DFT results

DFT (PBEsol) predicts that hexagonal Ti4InN2S [P-6m2, hexagonal] (+2.4% equibiaxial strain in (11-20)) has a density of states within about 0.2 eV of the Fermi energy of 0.527 states/eV per atom, a ΔE vs. the undeformed cell of 15.52 meV atom⁻¹ and an average in-plane stress (tensile positive) of 7.666 GPa.
OFR2 gives trigonal niobium nickel silicide Nb2Ni3Si4 [P-3m1, trigonal] a density of states within about 0.2 eV of the Fermi energy of 0.388 states/eV per atom.
DFT (PBEsol) gives orthorhombic lanthanum aluminum silicide La2AlSi [Amm2, orthorhombic] (-4.5% equibiaxial strain in (010)) a density of states within about 0.2 eV of the Fermi energy of 0.693 states/eV per atom, a ΔE vs. the undeformed cell of 35.40 meV atom⁻¹ and an average in-plane stress (tensile positive) of -4.925 GPa.
LDA (VWN) gives hexagonal BaPd5 intermetallic [P6/mmm, hexagonal] a density of states within about 0.2 eV of the Fermi energy of 0.968 states/eV per atom.
TM predicts that cubic beryllium silicide Be2Si [Fm-3m, cubic] has a density of states within about 0.2 eV of the Fermi energy of 0.148 states/eV per atom.
MS-PBEl predicts that tetragonal HfPd2In intermetallic [P4/mmm, tetragonal] has a density of states within about 0.2 eV of the Fermi energy of 0.478 states/eV per atom and a mean Fermi velocity ⟨v_F⟩ of 4.350 10⁵ m/s.
DFT (PBEsol) gives W2C [P-31m] a density of states within about 0.2 eV of the Fermi energy of 0.555 states/eV per atom.
SCAN gives trigonal Ti2W7 intermetallic [P-3m1, trigonal] (uniaxial strain ε = +3.6% along [1-100]) a density of states within about 0.2 eV of the Fermi energy of 0.625 states/eV per atom.
r2SCAN meta-GGA gives monoclinic manganese aluminum telluride Mn3AlTe6 [Pm, monoclinic] a density of states within about 0.2 eV of the Fermi energy of 0.427 states/eV per atom, a spin polarization near the Fermi level of 49.16 % and a largest atomic spin magnetic moment of 3.837 μ_B.
DFT (PBEsol) predicts that tetragonal CaYPd4Si2P2 [P4mm, tetragonal] (+3% uniaxial deformation along [110], cell otherwise fixed) has a density of states within about 0.2 eV of the Fermi energy of 0.427 states/eV per atom, a ΔE vs. the undeformed cell of 7.290 meV atom⁻¹ and a σ (uniaxial, tension positive) of 4.641 GPa.
r2SCAN meta-GGA predicts that tetragonal LaAg2Ga2 intermetallic [I4/mmm, tetragonal] has a density of states within about 0.2 eV of the Fermi energy of 0.498 states/eV per atom.
WC predicts that orthorhombic vanadium hafnium tantalum silicide VHf2TaSi4 [Pmmm, orthorhombic] has a density of states within about 0.2 eV of the Fermi energy of 0.523 states/eV per atom.